With rev-vdW-DF2//r2SCAN+rVV10, we obtain for the reaction O-SiH2(NEt2)* + H2 → O-SiH3* + HNEt2 (co-reactant's ligand exchange; following O-H* + SiH2(NEt2)2 → O-SiH2(NEt2)* + HNEt2; the grafted Si is bonded to one O of the surface) on α-cristobalite SiO2(101) at a hydroxyl coverage of 4.9 nm⁻² (one OH per silanol Si) (1.63 nm² cell) (remark: r2SCAN+rVV10 missed its lab check on barriers; a lower path may exist) an activation barrier (from the adsorbed state) of 1.86 eV, a transition-state energy (relative to the separated reactants) of 1.81 eV, a reverse barrier (from the adsorbed products) of 1.39 eV and an overall barrier (largest rise from any state to a later one, desorption included) of 1.86 eV.